DFT results

Calculations on monoclinic AlGa2InP3As [Cm, monoclinic] with DFT-LDA yield a mixing enthalpy with respect to R3m Ga3AlP3As and R3m In3AlP3As of 12.66 meV atom⁻¹.